Task: estimate the r²SCAN result for CaPtSn (F-43m).
Answer: shear modulus of elasticity 22 GPa and elastic modulus 61 GPa

Q: What does r2SCAN+rVV10 give for CdSbAs (I2_12_12_1)?
A: The bulk modulus is 39 GPa.

Task: estimate the r²SCAN result for Mg4ZrN4 (P-1).
Answer: volume per atom 12.8 Å³ per atom

Q: What does r²SCAN give for niobium subnitride (I4_1/amd) (spin-orbit: if heavy)?
A: The r2SCAN resistivity of a square wire of width 8 nm at room temperature, including any spin-orbit correction is 43.0 uOhm cm.

Q: What does r²SCAN give for Na5Sc3Se4 (P-3m1)?
A: The crystal density is 2.82 g/cc, the formation energy with respect to competing phases is 53 meV/atom, the E_coh is 3.50 eV per atom and the total density of states (TDOS) at E_F is 0.47 per eV per atom.

Task: estimate the r²SCAN result for the (211) surface of pyrochlore cadmium niobate (remark: may be polar).
Answer: γ_surf 1.28 J m-2

Task: estimate the r²SCAN result for the (103) surface of Fe3Co2Ir3 (P4/mmm).
Answer: work function 4.82 eV

Q: What does r²SCAN give for InGaO3 II?
A: The shear modulus of elasticity is 83 GPa and the elastic modulus is 219 GPa.